Computed values

- Ta2NbHfO8 [Pmmm]: SevenNet-0 (machine-learned potential) shear modulus (Hill average) 57.44 GPa, Young's modulus (Hill average) 157.2 GPa, highest zone-centre vibration of the computed cell 580.2 cm⁻¹, Poisson's ratio (Hill average) 0.369, longitudinal speed of sound in a polycrystal 5.683 km/s, transverse speed of sound in a polycrystal 2.592 km/s
- W3CrB4 (010) [Imm2], film 7.7 angstroms in thickness: DFT (r2SCAN) (remark: doubtful) surface energy 3.72 J/m²
- Mg5Au4Ge [P4/mmm], neutral Mg vacancy (site 3 of 3), 40-atom cell: DFT (r2SCAN) largest shift of a host atom 0.282 Å
- Ti3ZnN [Pm-3m], neutral B_i defect, supercell of 35 atoms: hybrid DFT (HSE06) density of states within about 0.4 eV of the Fermi level 0.444 states/eV per atom
- Sc2MnFeCGe2 (010) [Cm], film 5.5 angstroms in thickness: DFT (r2SCAN) magnetic moment 0.65 μB per atom
- FeSeS [P21/c]: DFT (r2SCAN) electron effective mass 1.66 electron masses
- CrCu7 [Fm-3m], Ni_Cu defect (next to 2 Cr and 10 Cu), sublattice concentration 1/28: DFT (PBEsol) density of states within about 0.4 eV of the Fermi level 0.425 states/eV per atom, spin polarisation near the Fermi level 7.57 %, net spin moment of the cell 16.18 μB, largest spin moment on one atom 3.220 μB
- Pb7S6Te [R-3m]: DFT (r2SCAN) formation energy -0.65 eV per atom
- Cd5ZnTe6 [Pm], P_Te defect (site 5 of 6), sublattice concentration 1/12: hybrid DFT (HSE06) calculated widest gap near the Fermi level 1.519 eV, calculated gap between filled and empty levels 0.000 eV
- ZrPd4Zn5 (110) [P4/mmm], film 4.3 angstroms in thickness: hybrid DFT (HSE06) (remark: doubtful: it includes the strain energy of another functional's geometry) surface energy 1.29 J/m²
- ScZr2Zn5 (100) [I4/mmm], film 6.6 angstroms in thickness: HISS (remark: doubtful: it includes the strain energy of another functional's geometry) surface energy 1.64 J/m²
- Ta2NbO6 [P42/mnm], (100) surface, 9.9 Å film: DFT (r2SCAN) mean distance to the nearest neighbour 1.955 Å, distance between the film's outermost nuclei 9.783 Å, shortest distance between two atoms 1.876 Å
- Ge2Te3 (11-20) [R-3m], film 10.1 angstroms in thickness: DFT (r2SCAN) surface energy 0.25 J/m²
- Ga2Si2O7 (010) [P21/c], film 14.1 angstroms in thickness: DFT (r2SCAN) surface energy 1.22 J/m²
- Hf2S3 (010) [C2/m], film 15.9 angstroms in thickness: DFT (PBEsol) surface energy 0.80 J/m²
- ZrIrSi (100) [Pnma], film 9.8 angstroms in thickness: SCAN+rVV10 (remark: doubtful: it includes the strain energy of another functional's geometry) surface energy 2.86 J/m²